Computed values

compound; space group; system; method; remark; result
MgZrN2; R-3m; -2% biaxial strain in the (0001) plane; GW (G0W0 from r²SCAN); -; theoretical lowest direct bandgap 2.784 eV
PdAuAgIn2; P3m1; -; GGA-PBEsol; -; E_f -0.20 eV atom⁻¹
ordered Ca4NPTe0.5Se0.5; Amm2; -; LDA; -; hole eff. mass (directional harmonic avg.) 0.286 m₀
Ag2ZnSiS4; Pc; under biaxial strain of +1.5% in the (010) plane; GGA-PBEsol; -; "elastic strain energy 2.921 meV/atom; avg. in-plane stress (+ = tension) 1.541 GPa"
HfPtSi; Pnma; -; GGA-PBEsol; -; E_f -1.18 eV atom⁻¹
Mg3Zn2CdCl6; C2/m; -; r²SCAN; doubtful: it relaxed to a cell whose proportions differ from the given one's by over 8%; E_f -1.37 eV atom⁻¹
TiMoReS6; Cm; at 4.5 GPa; HSE06+D3(BJ); -; average DOS within approximately ±0.2 eV of the Fermi level 0.123 states/eV per atom
Heusler MnFe2Si; -; -; RPA@PBEsol; doubtful: it includes the strain energy of another functional's geometry; E_f -0.24 eV atom⁻¹